2H-tungsten diselenide, chlorine on the selenium site next to phosphorus on the selenium site, 2H polytype, lattice parameters from experiment, C3v defect in the 0 charge state
functional: RPBE
average distance between the defect P atom and 3 neighboring W atoms: 2.446 Å
average distance between the defect Cl atom and 3 neighboring W atoms: 2.476 Å